Formula, Method, Remark, Result
one O atom on free-standing graphene with a four-atom hole (one C and its three neighbours) whose 6 rim atoms each carry one H, transition-state theory on HSE06-D3(BJ) on r²SCAN+rVV10 geometries, "not checked against measurements; only between two bound sites, not for getting free; rough, by a factor of ten or more; no tunnelling", log₁₀ of the rate in s⁻¹ of crossing the membrane's permeation barrier from the landing site (T = 25 °C) -38.6; log₁₀ of the rate in s⁻¹ of crossing the membrane's permeation barrier from the landing site (T = 400 °C) -9.6
one He atom on free-standing graphene with a trivacancy, transition-state theory on rev-vdW-DF2 on r²SCAN+rVV10 geometries, "not checked against measurements; assumes that the spin changes freely; rough, by a factor of ten or more; no tunnelling", "log10 of the through-sheet barrier-crossing rate (s⁻¹ per pore, from the gas phase at 1 bar, 25 °C) -19.2; log10 of the through-sheet barrier-crossing rate (s⁻¹ per pore, from the gas phase at 1 bar, 400 °C) -4.7"